DFT results

[DFT-PBEsol] Fe3Co2Ni7 [C2, no. 5], -1% equibiaxial strain in (001): first-shell Ni bond distance (max.) = 2.480 Å, relative change in the (001) interplanar spacing = 0.540 %
[DFT-r2SCAN] Ni3B2 [Immm, no. 71], [001] axis strained uniaxially by -2%: first-shell Ni bond distance (max.) = 2.762 Å, mean transverse normal strain = 0.604 %
[DFT-PBEsol] Co2Ni3Al3 [Amm2]: first-shell Ni bond distance (max.) = 2.945 Å
[DFT-r2SCAN] NiCu5 [Cmmm, no. 65], P = 10 GPa: first-shell Ni bond distance (max.) = 2.475 Å, volume change = -4.948 %